First-principles data

crystal & system & functional & remark & result \\
\hline
amorphous HfO$_{2}$ surface with an OH density of 6.7 nm⁻² & reaction O-H* + HfCp(OMe)3 → O-Hf(OMe)3* + CpH (HfCp(OMe)3 = (cyclopentadienyl)trimethoxohafnium) at a full inhibitor layer of butanethiol (bound by BuSH + OH* → C4H9S* + H2O; 3.3 per nm²), surface cell area 1.19 nm² & rev-vdW-DF2//r2SCAN+rVV10 & not checked against measurements; one patch of a glass that a learned potential made & E$_{TS}$ relative to the separated reactants 0.80 eV; activation energy from the adsorbed state 1.45 eV; transition-state energy difference between the inhibited and uninhibited surfaces (inhibited − uninhibited, each at its best site) 2.08 eV; E(adsorbed products) − E(separated reactants) 0.24 eV; E(separated products) − E(separated reactants) 0.62 eV \\
Ru(0001), with a quarter layer of O in hcp hollows (2×2) & reaction Ru(EtCp)2 → C14H17Ru* + H* (by C-H scission, on the surface's metal atoms; Ru(EtCp)2 = bis(ethylcyclopentadienyl)ruthenium) at a full inhibitor layer of butanethiol (bound by BuSH → C4H9S* + ½ H2; 5.7 per nm²), 1.76 nm² cell & r2SCAN+rVV10 & not checked against measurements; from a constrained structure, not a true saddle & E$_{TS}$ relative to the separated reactants 5.18 eV; activation energy from the adsorbed state 5.73 eV; transition-state energy difference between the inhibited and uninhibited surfaces (inhibited − uninhibited, each at its best site) 6.28 eV \\